DFT results

Calculations on orthorhombic ordered Ti2PdSi0.5Ge1.5 [Amm2, orthorhombic] with r2SCAN yield a ΔHf of -0.68 eV/atom. With PBEsol, we obtain for monoclinic SnNi6Sr2 [C2/m, monoclinic] a ΔHf of -0.03 eV/atom. Calculations on monoclinic Cd3SSe2 [Cc, monoclinic] with r2SCAN+D3(BJ)-ATM+SOC yield a ΔHf of -0.77 eV/atom. Calculations on tetragonal Ga2AuPd2 [P4/mbm, tetragonal] with HSE06 (remark: doubtful: it includes the strain energy of another functional's geometry) yield a ΔHf of -0.63 eV/atom. Calculations on Mg4MnCd3S4Te4 [Cm] with SevenNet-0 (machine-learned potential) yield a ΔHf of -0.82 eV/atom. Calculations on tetragonal Pb3BaSe3S [I4/mmm, tetragonal] with vdW-DF2 (remark: doubtful: it includes the strain energy of another functional's geometry) yield a ΔHf of -1.00 eV/atom. With r2SCAN, we obtain for orthorhombic NbW2TiO8 [Imm2, orthorhombic] a ΔHf of -2.53 eV/atom. With GAM, we obtain for hexagonal Rh2Cr [P6_3/mmc, hexagonal] (remark: doubtful: it includes the strain energy of another functional's geometry) a ΔHf of 0.03 eV/atom. With r2SCAN, we obtain for La4PSeS2 [I-4m2] a ΔHf of -2.28 eV/atom. Calculations on orthorhombic MgBa2AsSb [Cmc2_1, orthorhombic] with HSE06 yield a ΔHf of -1.14 eV/atom. Calculations on monoclinic MoTa3 [P2_1/m, monoclinic] with PBEsol yield a ΔHf of -0.10 eV/atom. With r2SCAN, we obtain for pyrochlore scandium disilicate a ΔHf of -3.41 eV/atom. Calculations on tetragonal Cd2Mg4YLa [P4/mmm, tetragonal] with r2SCAN+D3(BJ) yield a ΔHf of -0.18 eV/atom. Calculations on orthorhombic Ag3AuMg [Cmcm, orthorhombic] with HSE06 (remark: doubtful: it includes the strain energy of another functional's geometry) yield a ΔHf of -0.22 eV/atom. With SOGGA, we obtain for monoclinic SnInI3 [C2/m, monoclinic] (remark: doubtful: it includes the strain energy of another functional's geometry) a ΔHf of -0.60 eV/atom. With PET-OMat-S (machine-learned potential), we obtain for CsZnInCl6 [P312] a ΔHf of -1.52 eV/atom. Calculations on Cu9AlIn2 [Immm] with LDA (remark: doubtful: it includes the strain energy of another functional's geometry) yield a ΔHf of -0.05 eV/atom. Calculations on monoclinic ordered Hf0.25Zr0.25Ti0.5SSe [C2/m, monoclinic] with vdW-DF-cx (remark: doubtful: it includes the strain energy of another functional's geometry) yield a ΔHf of -1.39 eV/atom. Calculations on SrNiS3 [P63/mmc] with r2SCAN yield a ΔHf of -1.03 eV/atom. Calculations on monoclinic ordered In0.5Al0.5P0.5Sb0.5 [Cc, monoclinic] with PET-OMat-S (machine-learned potential) yield a ΔHf of -0.25 eV/atom. With r2SCAN+D3(BJ), we obtain for a sheet of Hf4S5SeTe2 [Pm] (1 layer) a ΔHf of -1.54 eV/atom. With PBEsol, we obtain for monoclinic Ni4TiZrHfAs2P2 [Pm, monoclinic] a ΔHf of -0.95 eV/atom. With r2SCAN, we obtain for tetragonal Al7Cu3Ru4 [P4/mmm, tetragonal] a ΔHf of -0.60 eV/atom. Calculations on tetragonal Ir2NbTiY [I-4m2, tetragonal] with PBEsol yield a ΔHf of -0.67 eV/atom.